Calculated properties

| formula | space group | functional | result |
|---|---|---|---|
| Fe2 Ge1 O5 | P-1 | r2SCAN+U | energy gain of noncollinear order over the lowest collinear state 0.0 meV per magnetic atom; energy gain of noncollinear order at fixed geometry 0.0 meV per magnetic atom; noncoplanar stabilization energy relative to the most stable coplanar or collinear spin configuration 0.0 meV per magnetic atom; E(trial's own order) − E(lowest order found, collinear or not) 0.0 meV per magnetic atom; m_net per magnetic atom (spins free to rotate) 0.00 μ_B; magnetisation with non-collinear order allowed 0.00 T |
| As7 Cu9 Mn3 Nd2 | P-6 | DFT (r2SCAN) | energy gain of noncollinear order over the lowest collinear state 10.5 meV per magnetic atom; energy gain of noncollinear order at fixed geometry 11.7 meV per magnetic atom; noncoplanar stabilization energy relative to the most stable coplanar or collinear spin configuration 0.0 meV per magnetic atom; E(trial's own order) − E(lowest order found, collinear or not) 10.5 meV per magnetic atom; angle between the nearest non-collinear spins 120 deg; ΔE = E(FM) − E(lowest order, noncollinear included) 118 meV per magnetic atom |
| hexagonal MnPtGa | P63/mmc | DFT (r2SCAN) | energy gain of noncollinear order over the lowest collinear state 4.0 meV per magnetic atom; energy gain of noncollinear order at fixed geometry 0.0 meV per magnetic atom; noncoplanar stabilization energy relative to the most stable coplanar or collinear spin configuration 0.0 meV per magnetic atom; E(trial's own order) − E(lowest order found, collinear or not) 4.0 meV per magnetic atom; angle between the nearest non-collinear spins 51 deg; m_net per magnetic atom (spins free to rotate) 3.65 μ_B |